Formula  Symmetry  Case  Theory  Result
rhombohedral Ga<sub>7</sub>Te<sub>10</sub>  R32, no. 155  nickel at the gallium position (NiGa)  r2SCAN+rVV10, against HSE06's band edges  donor transition level below the conduction band minimum 1.31 eV; acceptor CTL w.r.t. VBM 0.97 eV; deepest defect level measured from the nearest band edge 0.62 eV; defect luminescence band maximum 0.57 eV; classical capture barrier 0.21 eV
monoclinic TiSi<sub>2</sub>O<sub>6</sub>  C2/c, no. 15  aluminum at the titanium position (AlTi)  r2SCAN, against HSE06's band edges  donor transition level below the conduction band minimum 4.78 eV
2H-SiC  -  chromium at the silicon position (CrSi)  r2SCAN, against HSE06's band edges  donor transition level below the conduction band minimum 2.76 eV; acceptor CTL w.r.t. VBM 2.60 eV; deepest defect level measured from the nearest band edge 0.56 eV
tetragonal Zn<sub>2</sub>SnSiP<sub>4</sub>  I-4, no. 82  selenium in an interstitial position (Se<sub>i</sub>)  r2SCAN, against HSE06's band edges  donor transition level below the conduction band minimum 1.44 eV; deepest defect level measured from the nearest band edge 0.51 eV